At the PBEsol, harmonic level, Al12 Mg16 Zr1 [I-43m, no. 217] shows a lowest zone-centre optic phonon wavenumber calculated with PBEsol (negative when imaginary) of 90 cm^-1, an ω_max(Γ) (PBEsol, no NAC) of 340 cm^-1, a PBEsol frequency of the softest cell-doubling mode (negative values denote imaginary modes) of 44 cm^-1, a GGA-PBEsol frequency of the leading phonon instability (negative, 0 if absent) of 0 cm^-1, a maximum lattice vibrational frequency at the PBEsol level of 340 cm^-1 and a centroid of the PBEsol phonon density of states of 197 cm^-1. At the PBEsol, harmonic level, Hf1 Na2 O3 [Immm, no. 71] shows a lowest zone-centre optic phonon wavenumber calculated with PBEsol (negative when imaginary) of 70 cm^-1, an ω_max(Γ) (PBEsol, no NAC) of 568 cm^-1, a PBEsol frequency of the softest cell-doubling mode (negative values denote imaginary modes) of 23 cm^-1, a GGA-PBEsol frequency of the leading phonon instability (negative, 0 if absent) of 0 cm^-1, a maximum lattice vibrational frequency at the PBEsol level of 648 cm^-1 and a centroid of the PBEsol phonon density of states of 308 cm^-1.